## niobium manganese boride (Nb3MnB7) (Cmcm, orthorhombic)
r2SCAN meta-GGA results
elastic constant C11: 533 GPa
elastic constant C12: 141 GPa
elastic constant C13: 148 GPa
elastic constant C22: 550 GPa
elastic constant C23: 144 GPa
elastic constant C33: 552 GPa

## scandium zirconium arsenide (Sc3ZrAs4) (Cmmm, orthorhombic)
r2SCAN meta-GGA results
elastic constant C11: 184 GPa
elastic constant C12: 36.0 GPa
elastic constant C13: 79.9 GPa
elastic constant C22: 232 GPa
elastic constant C23: 35.5 GPa
elastic constant C33: 185 GPa